{"compound": "Ba2PmInS5", "space_group": "Cmc21", "method": "r²SCAN+rVV10", "E_f [eV/atom]": -2.04}